ScCu24Al7 (111) [Fm-3m]; DFT (r2SCAN); surface energy σ: 1.7 J m-2